compound	space group	system	method	remark	result
amorphous multicomponent oxide with In, Ga and Zn cations in a mole ratio of 5:1:3	-	O atom (bonded to 3 In and 1 Ga; to 2 In and 1 Ga without the defect; 2.84 Å from the defect) at interstitial H (charge -1; as H on metal; nearest metals Zn at 1.7 Å, In at 1.9 Å, In at 2.7 Å, In at 3.3 Å and Ga at 3.3 Å)	r2SCAN	not checked against measurements; a learned potential made the glass; usually not the lowest form at this charge; without the cell's charged background, about 0.2 eV higher per unit of positive charge; with the core hole its sign may differ	initial-state contribution to the O 1s binding energy shift from the average over O atoms in the defect-free film 0.01 eV; O 1s BE shift (initial state only, same atom, defective minus pristine) -0.17 eV
In-Ga-O in the amorphous phase (In:Ga at. ratio 1:2)	-	Ga atom (with a share of the trapped electrons; neighbours O at 1.85, 1.90 and 1.96 Å; nearest metal In at 2.70 Å; 1.51 Å from the defect) at an O vacancy (charge 0; the missing O was bonded to 1 In and 2 Ga; nearest metals Ga at 1.5 Å, In at 1.9 Å, Ga at 2.4 Å, In at 3.2 Å and Ga at 3.6 Å)	r2SCAN	not checked against measurements; a learned potential made the glass; with the core hole its sign may differ	initial-state contribution to the Ga 1s binding energy shift from the average over Ga atoms in the defect-free film 0.17 eV; Ga 1s BE shift (initial state only, same atom, defective minus pristine) 0.27 eV
cubic AlGa3P4	P-43m, cubic	platinum-for-aluminum substitution, atomically ordered alloy	DD-RSH-CAM	-	r_min(Pt–P), charge state q = -2 2.32 Å; Pt dopant offset from the lattice site at q = -2 0.01 Å; r_min(Pt–P), charge state q = -3 2.30 Å; Pt dopant offset from the lattice site at q = -3 0.01 Å
bare hexagonal La2O3(0001)	-	surface O atom (bonded to 4 La; 0.8 Å below the adsorbate-free surface's top heavy atom) beside intact adsorbed HfCl4, coverage 0.83 per nm²	r2SCAN ΔSCF on r2SCAN+rVV10 geometries	its lab check passed, but had no case like this; the substrate's O line converged slowly	initial-state component of the O 1s binding energy shift with respect to the substrate line -0.23 eV